Calculated properties

## low-density amorphous InGaZnO₄ (4.75 g/cm³), Zn atom (bonded to 5 O; to 4 O without the defect; 3.17 Å from the defect) at interstitial H (charge -1; as a hydroxyl; nearest metals Ga at 2.4 Å, Ga at 2.5 Å, Zn at 2.5 Å, Zn at 3.2 Å and In at 3.4 Å)
r²SCAN results
remark: not checked against measurements; a learned potential made the glass; metals trap two of the electrons, and in HSE06 such forms are almost never as stable as charge +1; includes a lasting rearrangement of the glass; without the cell's charged background, about 0.2 eV higher per unit of positive charge; with the core hole its sign may differ
Zn 1s binding energy shift in the initial-state approximation, relative to the Zn mean in the pristine film: 0.30 eV
initial-state contribution to the Zn 1s binding energy shift, referenced to the same atom with no defect present: 0.53 eV